Calculated properties

Crystal; Symmetry; Functional; Result
Li3CuCl2; P4/nmm; optB86b-vdW; "density 2.57 g/cm^3; decomposition energy (negative if stable) 112 meV atom⁻¹; Fermi-level density of states 0.11 per eV per atom"
LaNiHg2; Cmcm, no. 63; r2SCAN meta-GGA; "density 11.55 g/cm^3; decomposition energy (negative if stable) 31 meV atom⁻¹; cohesive energy of the solid 2.80 eV per atom; Fermi-level density of states 0.44 per eV per atom"